Calculated properties

r2SCAN+rVV10 run on ScSbSe2Te (R3m), +2.25% uniaxial strain along [1-100] finished: mean electron mass = 0.76 m_e
PBEsol run on Cu3TeS3Cl (R3m) finished: mean electron mass = 0.58 m_e
r²SCAN run on CaSrHf2O6 (P4/mmm) finished: mean electron mass = 0.50 m_e
r²SCAN run on SrMgTe2 (P4/mmm) finished: mean electron mass = 0.22 m_e